{"formula": "Tl₃BO₃", "sg": "P6₃/m", "case": "neutral Tl vacancy (V_Tl), 28 atoms per supercell", "xc": "DD-PBE0", "remark": "doubtful", "total spin magnetic moment of the cell [μB]": 0.000, "highest spin magnetic moment among all atomic sites [μB]": 0.000}
{"formula": "AgCo", "sg": "P3̄m1", "case": "Ni-for-Co substitution (Ni_Co) (3-fold site), 6.25% Ni substitution", "xc": "PBEsol+DMFT", "largest local d moment surviving at long times in the paramagnet [μB]": 1.493, "maximum equal-time d-shell moment [μB]": 1.810}